* B-doped Ir Σ5 (210)[001] symmetric tilt grain boundary (fcc), most stable site, one solute atom per 0.83 nm²: r2SCAN minimum B-Ir distance from the solute 2.09 Å, atoms-in-molecules (AIM) charge of the B solute atom 0.35 e, site volume of the B solute from Voronoi tessellation 10.5 Å^3